Computed values

[PBE+D3(BJ)] SnPtS₄ [P3̄m1]: m_e* = 0.41 m₀
[rVV10] Ge₄S₂TeSe [Pm] (remark: doubtful): m_e* = 0.26 m₀
[DFT (LDA)] MgGeN₂ [R3m]: m_e* = 0.14 m₀
[DFT (LDA)] Cd₂HgCl₆ [Immm]: m_e* = 0.31 m₀
[DFT (r2SCAN)] ScInN₂ [P3m1]: m_e* = 0.22 m₀
[r2SCAN+rVV10] CdZnNbVO₇ [P1] (remark: doubtful): m_e* = 1.92 m₀
[vdW-DF-C09] MgZn₂S₂Se [P3m1]: m_e* = 0.16 m₀
[DFT (PBE)] Cd₂AlIn₃O₈ [R3̄m], +1.2% biaxial strain in the (0001) plane: m_e* = 0.17 m₀
[DFT (LDA)] half-Heusler TaFeSb, -1.5% uniaxial strain along [110] (remark: doubtful): m_e* = 0.33 m₀
[PBE+D3] InAlO₃ [R3c]: m_e* = 0.28 m₀
[DFT (PBEsol)] HfZrN₂O [Cm] (remark: doubtful): m_e* = 1.64 m₀
[DFT (PBE)] YAlO3 [Imma], +2% biaxial strain in the (001) plane, other dimensions held: m_e* = 0.83 m₀
[DFT (PBE)] CdZnCl4, sheet, +1.2% biaxial strain in its plane: m_e* = 0.45 m₀
[DFT (PBEsol)] Pb₃ZrTi₂O₉ [P4mm], +3% biaxial strain in the (001) plane: m_e* = 0.86 m₀
[DFT (PBEsol)] Cu₂InAlO₄ [P6̄m2] (remark: doubtful: the differences between the cells may be largely numerical noise or rounding): m_e* = 0.64 m₀
[DFT (PBE)] MgZn₅O₆ [Cm]: m_e* = 0.19 m₀